Calculated properties

According to r²SCAN, Sr3In2Ga3 (Cmcm) has a DOS at EF of 0.29 per eV per atom.